Computed values

## ferroelectric Pca2_1 Hf$_{0.5}$Zr$_{0.5}$O$_{2}$(001) film sandwiched between Ti-terminated TiN(111) electrodes under short-circuit conditions, 8 cation planes thick, ordered alloy, rock-salt TiN strained to fit the film, abrupt single-domain model, polarization counted from cubic fluorite, with 1/2 O added and 1/2 H added for each outermost cation at its top interface, polarized toward the top interface
r2SCAN+rVV10 results
remark: not checked against measurements; the reference film became distorted at an interface
shift of the top interface's electron barrier from the stoichiometric interface's: 0.62 eV